The (0001) surface of alpha-quartz SiO2 [P3121] (9.1 Å film) was studied in PBE, where its E_vac − E_VBM equals 8.4 eV. In the lab, SiO2 (amorphous) shows an ionisation energy of 9.4 eV.
In2AlGaO6 [No. 6] was studied in PBEsol, where its volume equals 11 Å^3/atom.
Ru3Al2Si [P-3m1] was studied in PBEsol, where its Drude plasma frequency for light polarized along c equals 5.458 eV, its (ρλ)_avg over directions equals 8.361 10⁻¹⁶ Ω m², its ρ_0λ within the basal plane equals 7.899 10⁻¹⁶ Ω m², its ρλ figure of merit for c-axis transport equals 9.468 10⁻¹⁶ Ω m², its formation energy referenced to the Pm-3m phases of RuAl and RuSi equals -55.76 meV atom⁻¹ and its Poisson's ratio (Hill) equals 0.278.
Within WC, a (11-20)-oriented surface of hexagonal close-packed lutetium (thickness t = 10.4 Å) is found to have a computed bandgap of 0.0 eV. In the lab, bulk Lu (P63/mmc) shows a band gap of 0 eV (a metal, no gap).
A 2D sheet of Janus SnSSe [No. 156] (2L) was studied in PBE+D3(BJ) (remark: doubtful), where its E_vac − E_CBM equals 5.5 eV.
Within PBE0+D3(BJ)-ATM, a (110)-oriented film of cesium chloride (CsCl) (≈14 Å thick, Cl → I substitution at the outermost Cl sites) is found to have a computed E_g^dir of 5.054 eV.
Within PBEsol, Cd at a substitutional site in γ-nickel (1 of 27 replaced) is found to have a cell parameter a of 3.496 angstrom, an average of the 12 shortest interatomic distances from the doping site of 2.528 angstrom and a volumetric strain based on volume per atom of 2.795 %.
A neutral Al vacancy (site 2 of 4) in ordered AlSe0.75S0.25 [No. 156] (supercell of 32 atoms) was studied in r2SCAN+rVV10 (remark: doubtful: the moment doesn't fit the electron count, so bands are partly filled on this k-mesh), where its total spin magnetic moment of the cell equals 0.556 μ_B and its max. atomic spin moment m_s equals 0.037 μ_B.
KNaLi6Pb2O8 [P1] was studied in optB88-vdW (remark: doubtful), where its computed widest gap in the density of states around E_F equals 1.768 eV.
Within HSE06+D3(BJ), Ag incorporated on the Zn sublattice in ordered Mg0.5Zn0.5O [No. 31] (1 of 8 replaced) is found to have a computed widest gap in the density of states around E_F of 1.855 eV, a computed E_LUMO − E_HOMO of 1.104 eV, a total spin magnetic moment of the cell of 1 μ_B and a max. atomic spin moment m_s of 0.384 μ_B. Measurements on Mg0.5Zn0.5O (alloy) find a band gap of 4.5 eV (film).
Within revPBE, RuIr [Pmmn] is found to have a computed bandgap of 0.0 eV.
Within GW (G0W0 from PBEsol), zinc-blende gallium phosphide is found to have a computed bandgap of 2.1 eV. Measurements on GaP (F-43m) find a band gap of 2.26 eV (zinc blende, indirect).
LiCaMg3B3N6 [R-3m] was studied in LDA (remark: doubtful: it includes the strain energy of another functional's geometry), where its formation enthalpy equals -1.1 eV/atom.
Li substituting for Be in BeI2 [C2/c] (1 in 10) was studied in PBE+D3(BJ), where its computed widest gap in the density of states around E_F equals 3.706 eV and its computed E_LUMO − E_HOMO equals 0.000 eV.
Within PET-OMat-S (machine-learned potential), tungsten diarsenide (WAs2) [No. 12] is found to have a formation enthalpy of -0.1 eV/atom.
A (100)-oriented surface of orthorhombic copper germanium selenide (thickness t = 8.0 Å) was studied in PBE+D3(BJ) (remark: doubtful), where its average DOS within approximately ±0.2 eV of the Fermi level equals 0.156 states/eV per atom.
Within PBEsol, a neutral Ga vacancy in AlGaO3 [No. 155] (supercell of 40 atoms) is found to have a mean radial displacement of the defect's first coordination shell (positive outward) of 0.141 angstrom and a largest atomic shift in the host crystal of 0.329 angstrom.
Within SCAN, Ni2GeSi [Pmm2] is found to have an average DOS within approximately ±0.2 eV of the Fermi level of 0.282 states/eV per atom and an average band velocity magnitude at E_F of 6.119 10⁵ m/s.
Within PBE, a (110)-oriented surface of Mg2SO [No. 123] (thickness t = 19.4 Å) is found to have a computed E_g^dir of 3.039 eV.
Within PBE, a (100)-oriented surface of Hf2SrBaO6 [No. 121] (thickness t = 8.7 Å) (remark: doubtful: it includes the strain energy of another functional's geometry) is found to have a surface energy per unit area of 1.2 J/m2.
Within PBEsol, Ga3Al3PN5 [No. 1] is found to have a ρ_calc of 4.435 g/cm3, an average nearest-neighbour interatomic distance of 1.942 angstrom, a cell parameter a of 5.614 angstrom, a unit-cell parameter b of 5.627 angstrom, a unit-cell parameter c of 5.640 angstrom and an average distance from Ga to its 3 nearest neighbors of 1.971 angstrom.
Within PBE, a (010)-oriented surface of beta-tungsten diphosphide (thickness t = 16.8 Å) is found to have an average nearest-neighbour interatomic distance of 2.288 angstrom, a slab thickness between the outermost nuclei of 15.84 angstrom and a min. internuclear distance of 2.158 angstrom.
A neutral C vacancy (4-fold site) in Ga4C [R-3m] (30-atom cell, Ga-rich) was studied in PBEsol (remark: doubtful: it includes the strain energy of another functional's geometry), where its ΔE_f equals 2.1 eV.
Within PBE+D3(BJ), a sheet of Bi3SbTe6 [Cm] (1 layer) is found to have an E_vac − E_VBM of 5.2 eV.